| formula | space group | system | functional | remark | result | observed |
|---|---|---|---|---|---|---|
| (001)-oriented Au$_{8}$AgIn$_{2}$ surface | Immm | 5.9 Å film | hybrid DFT (HSE06) | - | calculated band gap 0.00 eV | - |
| pentavanadium octasulfide (V$_{5}$S$_{8}$) | C2/m | Au-on-S substitution (site 2 of 3), 1 in 16 | DFT (r2SCAN) | - | lattice constant a 11.33 Å; lattice constant b 6.950 Å; lattice constant c 8.059 Å; mean distance from the doped site to its 3 nearest neighbours 2.685 Å; change in volume per atom 4.495 % | - |
| Pd3Ni7 | P-6m2 | Fe substituting for Ni (site 2 of 4), 14.3% Fe | DFT-PBEsol | - | density of states within about 0.4 eV of the Fermi level 1.454 states/eV per atom; spin polarisation near the Fermi level -52.30 %; net spin moment of the cell 7.205 μB; largest spin moment on one atom 2.562 μB | - |
| Lu3ScO6 | R-3 | Cd substituting for Sc (site 1 of 2), 1 in 4 | DFT-PBEsol | - | substitution energy 8.33 eV | - |
| Ti$_{2}$GaC MAX phase | P6$_{3}$/mmc | Br-on-C substitution, 1 in 8 | hybrid DFT (HSE06) | doubtful | substitution energy 4.41 eV | - |
| Hf2Ti3Al2C3 | R3m | neutral Hf vacancy (6-fold site), 40-atom cell, from the pure elements | PET-MAD-S 1.6 (machine-learned potential) | - | formation energy 7.02 eV | - |
| Mg$_{2}$La$_{2}$BiSbO | Cmcm | - | DFT (LDA) | doubtful: it includes the strain energy of another functional's geometry | formation energy -1.41 eV per atom | - |
| (100)-oriented Cs$_{2}$CdGeTe$_{4}$ surface | I-42m | 13.5 Å film | HISS+SOC | doubtful: it includes the strain energy of another functional's geometry | surface energy 0.16 J/m² | - |
| Mg4Ag3Sn | R-3m | (11-20) surface, 4.7 Å film | hybrid DFT (HSE06) | - | calculated band gap 0.00 eV | - |
| InAu2SbBi2 | - | (11-20) film, about 9 Å thick (on the ordered crystal's own axes) | DFT-PBEsol | doubtful | density of states within about 0.2 eV of the Fermi level 0.496 states/eV per atom | - |
| SnPb$_{3}$Se$_{4}$ | C2/m | - | r2SCAN+rVV10 | - | bulk modulus 24 GPa | - |
| iron (Fe) | Fm-3m | (111) facet, 9.8 Å film | hybrid DFT (HSE06) | - | calculated band gap 0.00 eV | bulk Fe (Im-3m): band gap = 0 eV (a metal, no gap) |